Computed values

rev-vdW-DF2 gives the reaction AlH(CH3)2* → AlH(CH3)* + CH3* on Al-terminated γ-TiAl(110) precovered with 3.7 CH3CH(CH3)O per nm² (1.37 nm² cell) (remark: this method missed its lab check on clean surfaces' barriers; an adsorbed state may be short-lived; the layer rearranges into a higher form than its reference, and a lower one may exist; the search may have missed a lower arrangement of the layer; the barrier may be far too high, as the top wasn't joined to the reactant; no saddle, as the path falls straight to the products; further bonds break past the saddle) a top of the proposed energy profile, referenced to the adsorbed reactant of 0.80 eV.
optB88-vdW//rev-vdW-DF2 predicts that the reaction Al(N(CH3)2)2(Me-amd)* → Al(N(CH3)2)(Me-amd)* + N(CH3)2* on Al-terminated NiAl(100) (Me-amd: N,N'-dimethylacetamidinate) (remark: the same calculation in rev-vdW-DF2 missed its lab check; the barrier may be far too high, as the path may not begin at the reactant's lowest pose; no saddle, as the path falls straight to the products) has a top of the proposed energy profile, referenced to the adsorbed reactant of 0.75 eV and a peak energy of the proposed reaction pathway with respect to the gaseous reactant of -3.42 eV.
rev-vdW-DF2 predicts that the reaction Mo((CH3)3CN)2(N(CH3)2)2* → Mo((CH3)3CN)2(N(CH3)2)* + N(CH3)2* on Si-terminated tetragonal MoSi2(112) precovered with 19.4 Mo per nm² (1.65 nm² cell) (remark: this method missed its lab check on clean surfaces' barriers; an adsorbed state may be short-lived; no saddle, as the path falls straight to the products) has a top of the proposed energy profile, referenced to the adsorbed reactant of 0.00 eV.
rev-vdW-DF2 gives dissociation of adsorbed SiH$_{4}$ into adsorbed SiH$_{3}$ and adsorbed H on Ni-terminated δ-Ni$_{2}$Si(100), axes ordered b < a < c, at a CH$_{2}$CHCH$_{2}$ precoverage of 2.9 nm⁻² (1.05 nm² cell) (remark: this method missed its lab check on clean surfaces' barriers; the layer rearranges into a higher form than its reference, and a lower one may exist; no saddle was found on the path) a top of the proposed energy profile, referenced to the adsorbed reactant of 0.04 eV, a maximum energy along the proposed path relative to the separately adsorbed products of 0.17 eV, a peak energy of the proposed reaction pathway with respect to the gaseous reactant of -1.23 eV and a change in energy of the proposed path's highest point on going from the clean to the covered surface, both measured from the gas of 0.37 eV.
rev-vdW-DF2 gives the reaction Ni(CH3CH(CH2)NC(CH3)NCH(CH3)CH3)(iPr-amd)* → Ni(iPr-amd)* + CH3CH(CH2)NC(CH3)NCH(CH3)CH3* on Ni/Si-terminated NiSi(010) (axes b < a < c) (iPr-amd: N,N'-diisopropylacetamidinate) (remark: this method missed its lab check; the surface itself rearranges; no saddle, as the path falls straight to the products) a top of the proposed energy profile, referenced to the adsorbed reactant of 0.05 eV.
r2SCAN+rVV10//rev-vdW-DF2 gives the reaction Al(CH3)2Cl* → Al(CH3)Cl* + CH3* on Al-terminated RuAl(100) precovered with 11.2 CO per nm² (1.07 nm² cell) (remark: the same calculation in rev-vdW-DF2 missed its lab check on clean surfaces' barriers; the layer rearranges into a higher form than its reference, and a lower one may exist; the barrier may be far too high, as the top wasn't joined to the reactant; no saddle, as the path falls straight to the products) a top of the proposed energy profile, referenced to the adsorbed reactant of 2.92 eV and a peak energy of the proposed reaction pathway with respect to the gaseous reactant of 2.58 eV.
optB88-vdW//rev-vdW-DF2 gives O$_{3}$(ads) → O$_{2}$(ads) + O(ads) on Ru(0001) at a Cl precoverage of 5.9 nm⁻² (1.02 nm² cell) (remark: the same calculation in rev-vdW-DF2 missed its lab check on clean surfaces' barriers; an adsorbed state may be short-lived; it may split as it lands; no saddle, as the path falls straight to the products; the top lies below the separated reactants or products) a top of the proposed energy profile, referenced to the adsorbed reactant of -0.10 eV.
rev-vdW-DF2 predicts that the reaction SiH2(CH3)2* → SiH(CH3)2* + H* on Ni(111) (remark: this method missed its lab check; it probably has a faster way to split; no saddle was found on the path) has a top of the proposed energy profile, referenced to the adsorbed reactant of 0.00 eV and a peak energy of the proposed reaction pathway with respect to the gaseous reactant of -0.31 eV.
rev-vdW-DF2 gives the elementary step SiBrCH3* + * → SiCH3* + Br* on W(110) (remark: this method missed its lab check; no saddle, as the path falls straight to the products) a top of the proposed energy profile, referenced to the adsorbed reactant of 0.10 eV.
rev-vdW-DF2 predicts that the dissociation of adsorbed SiIN(C(CH$_{3}$)(NCH(CH$_{3}$)$_{2}$))(CH(CH$_{3}$)$_{2}$) into adsorbed iPr-amd and adsorbed SiI on Co/Si-terminated CoSi$_{2}$(110) (iPr-amd: N,N'-diisopropylacetamidinate) (remark: this method missed its lab check; no saddle, as the path falls straight to the products) has a top of the proposed energy profile, referenced to the adsorbed reactant of 0.23 eV.
optB88-vdW//rev-vdW-DF2 gives the reaction Al(iPr-amd)(C2H5)* → Al(iPr-amd)* + C2H5* on Al-terminated Ni2Al3(10-11) (iPr-amd: N,N'-diisopropylacetamidinate) (remark: the same calculation in rev-vdW-DF2 missed its lab check; the barrier may be far too high, as the top wasn't joined to the reactant; no saddle, as the path falls straight to the products) a top of the proposed energy profile, referenced to the adsorbed reactant of 1.02 eV.
rev-vdW-DF2 predicts that the reaction Co(Me-amd)2* → Co(Me-amd)* + Me-amd* on Co/Si-terminated CoSi(100) precovered with 6.4 Cl per nm² (1.56 nm² cell, Me-amd: N,N'-dimethylacetamidinate) (remark: this method missed its lab check on clean surfaces' barriers; the barrier may be far too high, as the path may not begin at the reactant's lowest pose; no saddle, and the path may rise further; DFT didn't follow the whole path) has a top of the proposed energy profile, referenced to the adsorbed reactant of 0.59 eV and a peak energy of the proposed reaction pathway with respect to the gaseous reactant of -2.25 eV.